DFT results

formula	space group	method	vibrational Helmholtz free energy at 50 K [meV per atom]	vibrational Helmholtz free energy at 100 K [meV per atom]	vibrational Helmholtz free energy at 200 K [meV per atom]	vibrational Helmholtz free energy at 298 K [meV per atom]	vibrational Helmholtz free energy at 600 K [meV per atom]	vibrational Helmholtz free energy at 1000 K [meV per atom]
CuCoCrO$_4$	P4$_1$22	r2SCAN+U	75	74	68	55	-19	-171
CaAs$_2$O$_6$	P$\bar{3}$1m	r2SCAN	81	80	74	62	-8	-155
Sr3CaMnO6	R-3c	r2SCAN+U	56	55	45	27	-66	-247
Ag$_2$HgSnSe$_2$S$_2$	C2	r2SCAN+rVV10	23	15	-15	-56	-224	-507
Ga$_2$CrVO$_6$	R3	r2SCAN+U	73	72	66	53	-21	-175
CuMn2(PO4)2	P-1	r2SCAN+U	85	83	75	60	-18	-174
alpha-cristobalite GeO2	P41212	r2SCAN	79	77	68	51	-33	-197
Ba2HfZrN4	P4mm	r2SCAN	53	50	35	12	-97	-299
AgZnF$_5$	P$\bar{1}$	r2SCAN	47	44	28	4	-110	-320
AgTaF$_6$	P$\bar{3}$1c	r2SCAN	45	40	18	-12	-144	-376
CuTaS3	Pnma	r2SCAN	41	38	23	-2	-119	-333
Tb$_4$FeGa$_6$Ge$_6$	Im$\bar{3}$m	r2SCAN	23	18	-6	-42	-195	-457
β-Be(OH)$_2$	-	r2SCAN	190	189	186	180	137	39
Pr$_2$Mn$_2$O$_3$Se$_2$	I4/mmm	r2SCAN	40	36	19	-9	-134	-358
Li$_4$RuH$_6$	R$\bar{3}$c	r2SCAN	129	129	123	113	56	-65
Ag$_3$PdF$_6$	P2$_1$/c	r2SCAN	34	29	7	-24	-163	-406